First-principles data

Crystal, Symmetry, Theory, γ_surf [J m-2]
Sn₅S₆(011̄) surface, P1̄, r2SCAN, 0.17
LaBi₃S₆(101̄) surface, P2₁/m, r2SCAN+rVV10, 0.44
TiAl₂Si(111) surface, I4/mmm, r2SCAN, 1.40
hexagonal Sc₃In(0001) surface, -, r2SCAN, 1.19